Simulation summary

PET-OMat-S (machine-learned potential) predicts that GaSe in P63/mmc (remark: doubtful: it includes the strain energy of another functional's geometry) has a heat of formation of -0.3 eV/atom. In the lab, GaSe (phase not stated) shows a formation enthalpy of -38 kcal/mol, or -0.824 eV/atom (298 K). SevenNet-l3i5 (machine-learned potential) gives rhombohedral Cd3Be2SSe4 in R3m, No. 160 a heat of formation of -0.6 eV/atom. DFT-HSE06 gives tetragonal Co2FeZn in P4/mmm, No. 123 (remark: doubtful: it relaxed to a cell whose proportions differ from the given one's by over 8%) a heat of formation of -0.2 eV/atom. rev-vdW-DF2 gives tetragonal Ti3Pt3Ge2Si in I-4m2, No. 119 (remark: doubtful: it includes the strain energy of another functional's geometry) a heat of formation of -0.9 eV/atom. HSE06+D3(BJ) gives rhombohedral YNiNS in R-3m, No. 166 a heat of formation of -0.8 eV/atom. DFT-HSE06 predicts that tetragonal Mg6GaSn in P4/mmm, No. 123 has a heat of formation of -0.1 eV/atom. optB88-vdW gives In5Al3Sb8 in R3m (remark: doubtful: it includes the strain energy of another functional's geometry) a heat of formation of -0.2 eV/atom. DFT-r2SCAN predicts that orthorhombic BaCa3Sn2Bi2 in Fmmm, No. 69 has a heat of formation of -0.7 eV/atom. r²SCAN+rVV10 gives triclinic Zr3Se3S2Te in P1, No. 1 a heat of formation of -1.6 eV/atom. DFT-PBEsol gives trigonal BaRhSiO6 in P312, No. 149 (remark: doubtful) a heat of formation of -1.9 eV/atom. DFT-PBEsol gives K2MgCdBi2 in P-4m2 a heat of formation of -0.4 eV/atom. optB88-vdW gives hexagonal Hf2BiN in P63/mmc, No. 194 a heat of formation of -0.9 eV/atom. DFT-PBEsol predicts that tetragonal LaIrGaN in P4/nmm, No. 129 has a heat of formation of -0.8 eV/atom. r²SCAN+D3(BJ) predicts that Hg3As2Cl2 in P-1 has a heat of formation of -0.4 eV/atom. MACE-MPA-0+D3(BJ) (machine-learned potential) predicts that tetragonal RbNa2SbO4 in I-42m, No. 121 has a heat of formation of -1.8 eV/atom. vdW-DF-cx gives trigonal Fe2Co3Ge in P-3m1, No. 164 (remark: doubtful: it includes the strain energy of another functional's geometry) a heat of formation of -0.1 eV/atom. DFT-HSE06 predicts that Mg3Hg2O5 in C2/m has a heat of formation of -1.6 eV/atom. DFT-PBEsol predicts that trigonal Ag3AlGa2Se6 in P31m, No. 157 has a heat of formation of -0.4 eV/atom. PET-MAD-S 1.6 (machine-learned potential) predicts that orthorhombic LiGaF4 in Cmmm, No. 65 has a heat of formation of -3.0 eV/atom. DFT (LDA) gives tetragonal CaAl2S4 in I422, No. 97 a heat of formation of -1.5 eV/atom. DFT-HSE06 gives cubic BaRaZrSnO6 in F-43m, No. 216 a heat of formation of -2.8 eV/atom. PET-MAD-S 1.6 (machine-learned potential) predicts that ZrW3Ge2 in I4mm (remark: doubtful: it relaxed to a cell whose proportions differ from the given one's by over 8%) has a heat of formation of 0.0 eV/atom. DFT-PBEsol gives orthorhombic Nb3TiCN2 in Immm, No. 71 a heat of formation of -1.1 eV/atom. rSCAN predicts that YAlCO in R-3m (remark: doubtful: it includes the strain energy of another functional's geometry) has a heat of formation of -1.9 eV/atom. r²SCAN+D3(BJ)-ATM gives tetragonal K5NaO2Po in P4/mmm, No. 123 a heat of formation of -1.2 eV/atom. PET-OMat-S (machine-learned potential) predicts that tetragonal RbMg4P3 in P4/mmm, No. 123 has a heat of formation of -0.7 eV/atom. PET-MAD-S 1.6 (machine-learned potential) gives orthorhombic TiNb2 in Cmcm, No. 63 a heat of formation of 0.0 eV/atom. AM05 predicts that tetragonal Mn2InGe in I4mm, No. 107 (remark: doubtful: it includes the strain energy of another functional's geometry) has a heat of formation of 0.2 eV/atom. DFT-PBEsol gives orthorhombic Hf3MoCN3 in Amm2, No. 38 a heat of formation of -1.3 eV/atom. DFT-HSE06 gives IrAg5 in Cmmm a heat of formation of 0.3 eV/atom. rSCAN predicts that monoclinic As2SSe2 in C2/m, No. 12 (remark: doubtful: it includes the strain energy of another functional's geometry) has a heat of formation of -0.1 eV/atom. DFT (LDA) gives trigonal ordered Ga0.875Al0.125Se in P3m1, No. 156 (remark: doubtful: it includes the strain energy of another functional's geometry) a heat of formation of -0.6 eV/atom.